a-Al$_2$O$_3$ with a surface OH coverage of 7.2 per nm², bis(cyclopentadienyl)dihydridomolybdenum adsorbed on a full inhibitor layer of aniline (bound by aniline + OH* → C6H6N* + H2O; 4.5 per nm²), less one molecule per cell,, slab cell with a surface area of 1.11 nm² by transition-state theory on rev-vdW-DF2//r2SCAN+rVV10 (remark: not checked against measurements; one patch of a glass that a learned potential made; the slab has a lower form; with estimated vibrations) => Arrhenius E$_a$ for molecular desorption at 250 °C 0.46 eV, log10 of the molecular desorption rate constant in s⁻¹ at 150 °C 11.5, log10 of the molecular desorption rate constant in s⁻¹ at 250 °C 12.6
clean Mo(110) surface, MoCl5 adsorbed on a full inhibitor layer of aniline (bound by aniline → C6H6N* + ½ H2; 2.6 per nm²), less one molecule per cell,, slab cell with a surface area of 1.54 nm² by transition-state theory on optB88-vdW//r2SCAN+rVV10 (remark: not checked against measurements; with estimated vibrations) => Arrhenius E$_a$ for molecular desorption at 400 °C 5.71 eV, log10 of the molecular desorption rate constant in s⁻¹ at 250 °C -37.0, log10 of the molecular desorption rate constant in s⁻¹ at 400 °C -24.7, log10 of the molecular desorption rate constant in s⁻¹ at 550 °C -16.9